Simulation summary

According to transition-state theory on r²SCAN+rVV10, the reaction MoCl5 → MoCl4* + Cl* on clean Pt(111) (1.07 nm² cell, gas at 10 Pa) (remark: this method missed its lab check on sticking probabilities; includes a change of the surface's moments; its electronic state is in doubt) has a Arrhenius activation energy of the reaction from the adsorbed state (250 °C) of 0.18 eV, a log10 of the prefactor of the reaction from the adsorbed state in s⁻¹ (250 °C) of 12.9, a log10 of the rate constant of the reaction from the adsorbed state in s⁻¹ (250 °C) of 11.2 and a log10 of the forward rate per site in s⁻¹, ignoring the reverse reaction (250 °C) of 4.1.
At the LDA on r²SCAN+rVV10 geometries level, a free-standing Hf0.5Zr0.5O2 slab (parent phase: polar orthorhombic Pca21, orientation: (001), cation layers: 2) (polar axis c, Hf and Zr in alternate planes, with 2 H2O taken up on each face per 26 Å² cell) (remark: not checked against measurements; it may have no barrier to the lower form; sensitive to the arrangement of H; only metastable) shows a vacuum level at the polarization's positive face minus that at its negative face of -0.26 eV.
According to DD-RSH-CAM, Hf on Si's site in zinc-blende GeSi (F-43m) (remark: a further charge may be stable) has a lowest stable charge of 0.00 e.
At the PBEsol (partly with r²SCAN force constants) + T-matrix level, substitutional I in diamond cubic Si (Fd-3m) (charge +1) (remark: not checked against measurements; rough, as its electronic state depends on the k-points) shows a resonant phonon-scattering frequency of 1.9 THz.
At the HSE06 on r²SCAN+rVV10 geometries level, sphalerite-structure AlN:Er (25 at.% of cations) (stress-free, one quasi-random Al36Er12N48 cell) (remark: not checked against measurements) shows an energy relative to the wurtzite phase of 116.8 meV per formula unit.
At the transition-state theory on r²SCAN+rVV10 level, the reaction O-H* + MoO2Cl2 → O-MoO2Cl* + HCl at a full inhibitor layer of (diethylamino)trimethylsilane (bound by SiMe3(NEt2) + H* → SiC3H9* + C4H11N; 2.8 per nm²) on amorphous SiO2 surface bearing 4.1 OH groups per nm² (1.45 nm² cell, gas at 10 Pa) (remark: not checked against measurements; one patch of a glass that a learned potential made; the slab has a lower form; with estimated vibrations) shows a log10 of the net rate per site in s⁻¹, ignoring competing reactions (250 °C) of -7.8, a log10 of the net rate per site in s⁻¹, ignoring competing reactions (400 °C) of -6.3 and a log10 of the net rate per site in s⁻¹, ignoring competing reactions (550 °C) of -5.3.
At the ωB97M-V on a saddle from the learned potential OrbMol-v2 level, the oxidative addition reaction NiCl2 + NH3 → NiH(NH2)Cl2 in the gas phase (remark: not checked against measurements; DFT didn't confirm this saddle) shows a transition-state electronic energy relative to the separated reactants (triplet path) of 243.6 kJ/mol.
At the LAK on r²SCAN geometries level, a Ga atom (neighbours O at 1.85, 1.85 and 1.87 Å; nearest metal Zn at 3.07 Å; 1.76 Å from the defect) with the most spin in its sphere at an O vacancy (charge +1; the missing O was bonded to 1 Ga and 2 Zn; nearest metals Ga at 1.8 Å, Zn at 2.0 Å, Zn at 2.3 Å, Zn at 3.1 Å and Zn at 3.1 Å) in amorphous multicomponent oxide with In, Ga and Zn cations in a mole ratio of 1:1:4 (remark: not checked against measurements; a learned potential made the glass; the isotropic part lacks core polarization; this form is never the stable one in HSE06) shows an isotropic ⁶⁹Ga hyperfine coupling of 2070 MHz, a principal ⁶⁹Ga hyperfine value (smallest in size) of 1996 MHz, a principal ⁶⁹Ga hyperfine value (middle in size) of 1998 MHz and a principal ⁶⁹Ga hyperfine value (largest in size) of 2216 MHz.
According to RPBE//rev-vdW-DF2, CCCHCHCC adsorbed on the Mo(110) surface (remark: the same calculation in rev-vdW-DF2 missed its lab check) has a formation energy (against CH4(g) and H2(g)) of 6.72 eV.
According to CCSD(T)//ωB97X-D3(BJ), dissociative ionization of gaseous HOCO by electron impact to give CO + OH⁺ + 2 e⁻ (parent molecule: hydroxyformyl radical) (remark: not checked against measurements) has a thermochemical threshold energy at 0 K of 13.88 eV.
At the r2SCAN level, Fd-3m Ge_(1−x)Ga_x with x = 1.56% (6.8×10²⁰ substitutional Ga atoms per cm³) (periodic array of neutral dopants, at the undoped r2SCAN lattice, no spin-orbit coupling, conduction band edge taken at L) (remark: not checked against measurements) shows a Fermi level below the valence band edge of 0.323 eV and a Fermi level below the conduction band edge of 0.746 eV.
According to RPBE//r²SCAN+rVV10, the etch step (*N)SiF3 + HF(g) + NH3(g) → *NH + NH3(g) + SiF4(g) (HF breaking the last Si-N back bond, with NH3 as the proton's relay; once the site has reacted with 2 HF) on β-phase Si3N4 (0001) surface functionalized with OH at 6.0 groups/nm² and NH at 6.0 groups/nm² (1.50 nm² cell) (remark: not checked against measurements; the surface is metastable, as it has a lower form) has a reaction energy (from the separated reactants to the separated products) of -1.06 eV, a reaction energy (from the separated reactants to the separated products, at the best site found) of -1.16 eV, a reaction energy (from the separated reactants to the adsorbed products, before desorption) of -1.09 eV and a desorption energy of both gaseous products of 0.03 eV.
At the LAK + Boltzmann transport with a constant mean free path level, tetragonal La3Cu4P4O2 (I4/mmm) (r2SCAN structure) (remark: the same calculation in r2SCAN missed its lab check; a component's sign depends on the scattering that is assumed; may not be converged; so anisotropic that a polycrystal's value can lie far from the mean) shows an ordinary weak-field Hall coefficient at 295 K (negative if electron-like) (field along a) of 14.3 ×10⁻¹⁰ m³/C, an ordinary weak-field Hall coefficient at 295 K (negative if electron-like) (field along c) of 3.43 ×10⁻¹⁰ m³/C and an ordinary weak-field Hall coefficient at 295 K (negative if electron-like) (averaged over directions) of 10.7 ×10⁻¹⁰ m³/C.
According to transition-state theory on rev-vdW-DF2//r²SCAN+rVV10, the reaction C4H9S* + H2 → BuSH + H* at a full inhibitor layer of butanethiol (bound by BuSH + OH* → C4H9S* + H2O; 3.1 per nm²) on amorphous Ta2O5 surface bearing 4.7 OH groups per nm² (1.27 nm² cell, gas at 10 Pa) (remark: r2SCAN+rVV10 missed its lab check on layers' densities and losses; one patch of a glass that a learned potential made; the slab has a lower form) has a Arrhenius activation energy of the reaction from the adsorbed state (250 °C) of 1.15 eV, a log10 of the rate constant of the reaction from the adsorbed state in s⁻¹ (250 °C) of -0.2, a log10 of the reverse rate constant in s⁻¹ (250 °C) of 9.6, a Arrhenius activation energy of desorption of the gaseous product (250 °C) of 0.60 eV, a log10 of the rate constant of desorption of the gaseous product in s⁻¹ (250 °C) of 12.1 and a log10 of the reaction probability per collision (250 °C) of -14.3.
According to r2SCAN, the polar Pca2₁ phase of ZrO2 with 3.12 cat.% Zn and compensating vacancies on 1.56% of O sites ((001) film at -2% biaxial strain, one quasi-random Zr31ZnO63 cell, single domain, axis 1 the long one and 3 along the polarization as counted from fluorite) (remark: not checked against measurements; functionals disagree widely) has a piezoelectric constant d33,f of a clamped film (along its normal) of -1.72 pm/V.
At the r²SCAN+rVV10//rev-vdW-DF2 level, CCHNC adsorbed on the Ni(111) surface (remark: the same calculation in rev-vdW-DF2 missed its lab check) shows a formation energy (against CH4(g), NH3(g) and H2(g)) of 5.45 eV.
According to HSE06 on r²SCAN geometries, an O atom (bonded to 2 In, 1 Ga and 1 Zn; 3.48 Å from the defect) at interstitial H (charge +1; as a hydroxyl; nearest metals Zn at 2.3 Å, Zn at 2.4 Å, Zn at 2.5 Å, In at 2.5 Å and In at 2.7 Å) in amorphous InGaZnO4 (a-InGaZnO4) (remark: such values missed their lab check; a learned potential made the glass) has a quadrupole coupling C_Q of ¹⁷O of 1.63 MHz.
At the r²SCAN+rVV10 level, NH3 on F-passivated α-Al2O3(1-102) with 8.2 terminal and 8.2 bridging F per nm² (coverage 0.82 per nm², intact) (remark: not checked against measurements; the surface is metastable, as it has a lower form; a bond of the surface opens) shows an adsorption energy (negative if bound) of -1.62 eV.
According to DD-RSH-CAM, interstitial Co in monoclinic ZrO2 (P21/c) (remark: a lower state may be missing; this method missed its lab check) has a lowest stable charge of -1 e.
At the RPBE level, the Ru vacancy on hcp Ru(10-12) (ideal cut, lowest-energy termination) (remark: not checked against measurements) shows a formation energy (against the bulk) of 0.77 eV.
According to r²SCAN+rVV10//rev-vdW-DF2, the reaction Sc(Cp)* + H* → Sc* + CpH* on Al/Sc-terminated Al3Sc(111) (remark: the same calculation in rev-vdW-DF2 missed its lab check; the saddle is only one stage's, and another may be higher; DFT didn't follow the whole path) has an activation barrier from the separately adsorbed reactants of 3.11 eV.
At the RPBE//rev-vdW-DF2 level, C2H2(ads) → CHC(ads) + H(ads) on Al-terminated Al3Ti(110) (remark: not checked against measurements) shows a reaction energy (each species adsorbed separately) of 0.65 eV.
At the harmonic transition-state theory on rev-vdW-DF2 level, the TiSi(210) surface reaction SiI2CH3* → SiICH3* + I* (Si-terminated slab, cell edges b < c < a) (remark: this method missed its lab check on barriers) shows a log10 of the forward rate constant in s⁻¹ (200 °C) of 12.3, a log10 of the forward rate constant in s⁻¹ (300 °C) of 12.4, a log10 of the forward rate constant in s⁻¹ (400 °C) of 12.4 and a log10 of the backward rate constant in s⁻¹ (300 °C, per site at unit coverages) of 12.5.
At the RPBE on r²SCAN geometries level, an Ta atom inserted into amorphous Ti37Al27C36 (relaxed from the largest voids, mean over sites) (remark: the same calculation in r2SCAN missed its lab check; a learned potential made the glass; single hops understate the barrier to diffusion) shows a barrier of the easiest single hop of 1.63 eV and a solution energy at the easiest hop's saddle (against bulk Ta) of 1.68 eV.